Simulation summary

Calculations on BH3(ads) → BH2(ads) + H(ads) on Mo(110) at a N(CH3)2 precoverage of 4.5 nm⁻² (slab cell with a surface area of 1.12 nm²) with optB88-vdW//rev-vdW-DF2 (remark: the same calculation in rev-vdW-DF2 missed its lab check on clean surfaces' barriers; the layer rearranges into a higher form than its reference, and a lower one may exist) yield an activation energy from the adsorbed reactant of 0.25 eV, an ETS − E(separately adsorbed products) of 0.39 eV and a coverage-induced shift of the transition-state energy from its clean-surface value, both relative to the gas phase of 0.43 eV.